When C₁₀H₂₂N₂O (space group #15) is calculated with r2SCAN+rVV10, the me* along b is 0.66 m_0, the conduction-band effective mass at 14° from the normal to the (001) plane is 0.70 m_0 and the me* (14° from [100]) is 0.96 m_0.
When Ba₂GdInSe₅ (space group #36) is calculated with r2SCAN+rVV10, the pressure derivative of the band gap is -16.7 meV/GPa, the calculated bandgap volume deformation potential αV is 0.66 eV, the calculated rate of change of the minimum vertical gap with the natural logarithm of volume is 0.66 eV, the relative change in magnetic moment per unit volumetric strain, (dM/M)/(dV/V) is 0.01 and the modulus of hydrostatic compression is 39.4 GPa.
When Pt₂SnSe₆ (space group #12) is calculated with r2SCAN+rVV10, the intralayer electron effective mass is 0.46 m_0, the density of states effective mass for electrons is 0.76 m_0, the effective density of states for electrons at T = 300 K is 1.7e+19 per cm³, the energy difference between the first and second conduction bands is 0.49 eV, the effective mass of a hole (m*h) is 0.61 m_0 and the in-plane hole effective mass is 1.6 m_0.
When Sr₂BN₂Cl (space group #62) is calculated with r2SCAN with spin–orbit coupling, the spin-splitting energy ΔE (VB) is 0.00 meV, the valence-band linear Rashba/Dresselhaus spin-splitting coefficient is 0.00 eV Å, the conduction band spin-splitting energy is 0.00 meV and the coefficient α of the linear-in-k spin splitting in the conduction band is 0.00 eV Å.
When RhPt2 (space group Immm) is calculated with r2SCAN, the maximum ρλ over the transport axes is 6.17 ×10⁻¹⁶ Ω m² and the transport spin polarisation is 6 %.
We ran r2SCAN on SrGaF₅ (space group #19) and found that its hole mass along the a-axis is 4.9 m_0, its b-axis hole effective mass is 9.2 m_0 and its mh* along c is 16 m_0.
We ran r2SCAN+rVV10 on C₆H₈CdN₁₀O₂ (space group #43) and found that its hole mass along the a-axis is 14 m_0, its b-axis hole effective mass is 24 m_0 and its mh* along c is 32 m_0.
We ran r2SCAN+rVV10 on C₁₄H₆BiClN₂O₄ (space group #2) and found that its bulk/shear modulus ratio is 2.48, its speed of longitudinal sound waves is 3.07 km/s, its speed of sound (transverse waves) is 1.58 km/s, its mean sound speed is 1.76 km/s, its T_Debye is 236 K and its minimum lattice thermal conductivity κ_min is 0.70 W/m·K.
We ran r2SCAN on W₃Mo₃B₄ (space group #38) and found that its unscreened Drude ħω_p is 5.87 eV, its minimum Drude plasma frequency over polarization directions is 5.33 eV, its plasmonic figure of merit −ε′/ε″ at 633 nm is 0.48, its absorptance averaged over the solar spectrum in the opaque limit is 33 %, its visible light transmittance of a 10 nm film is 22 % and its spectral width of the hyperbolic regime is 0.00 eV.
We ran r2SCAN on K₂Ca₂WO₆ (space group #12) and found that its magnitude of the Ca quadrupole coupling constant is 3.10 MHz, its frequency of the uppermost Ca NQR line is 0.665 MHz, its electric field gradient (EFG) Vzz at tungsten nuclei is 8.40 ×10²¹ V/m² and its EFG asymmetry parameter η at the W site is 0.01.
We ran r2SCAN on PdZrF₆ (space group #148) and found that its pressure derivative of the band gap is -33.5 meV/GPa, its calculated bandgap volume deformation potential αV is 0.28 eV, its calculated rate of change of the minimum vertical gap with the natural logarithm of volume is 0.32 eV, its relative change in magnetic moment per unit volumetric strain, (dM/M)/(dV/V) is -0.02 and its modulus of hydrostatic compression is 8.3 GPa.
We ran r2SCAN on HfNbCu2Si4 (space group P4mm) and found that its magnitude of the Nb quadrupole coupling constant is 22.1 MHz, its frequency of the uppermost Nb NQR line is 3.69 MHz, its electric field gradient (EFG) Vzz at copper nuclei is 1.48 ×10²¹ V/m², its EFG asymmetry parameter η at the Cu site is 0.12, its magnitude of the Cu quadrupole coupling constant is 7.87 MHz and its frequency of the uppermost Cu NQR line is 3.94 MHz.
When Na2PuF6 (space group Immm) is calculated with r2SCAN+U, the nearest-neighbour Pu–F distance is 2.19 Å and the nearest-neighbour Na–F distance is 2.36 Å.
We ran r2SCAN on Ba2AuGa3Sn4 (space group P-4m2) and found that its stiffness coefficient c11 is 65.7 GPa, its stiffness coefficient c12 is 52.2 GPa, its stiffness coefficient c13 is 33.5 GPa, its stiffness coefficient c33 is 81.9 GPa, its stiffness coefficient c44 is 29.7 GPa and its stiffness coefficient c66 is 18.1 GPa.
We ran r2SCAN+rVV10 on K₂PuBr₂Cl₄ (space group #12) and found that its electron band mass is 26.00 m_0.
When MgNiCu14 (space group Amm2) is calculated with r2SCAN, the volume per atom is 12 Å^3/atom.